First-principles data

distrontium germanide (Sr$_2$Ge) (Fm$\bar{3}$m, no. 225) by r²SCAN → modulus of rigidity (G) 19 GPa, Young's modulus (Y) 48 GPa
Sc$_3$SiTe$_2$ (C2/m, no. 12) by r2SCAN+rVV10 → elongation ratio of the Wulff shape 1, flatness of the equilibrium crystal shape 1.001, fraction of the Wulff shape covered by the predominant {hkl} family 66 %, surface energy weighted by Wulff facet area fractions 0.73 J/m2, ΔE$_f$ (5 nm particle) -1.055 eV atom⁻¹, sphericity of the Wulff shape 0.81
Mg$_3$Al$_4$Hf(HPO$_4$)$_4$(PO$_4$)$_4$·8H$_2$O (P1, no. 1) by r²SCAN → magnetization M 0.00 Bohr magnetons per atom
AlNiAc (P2$_1$3, no. 198) by r²SCAN (remark: +1.16 eV on another face) → E$_{ads}$(H) − E$_{ads}$(CO) (r²SCAN) 1.36 eV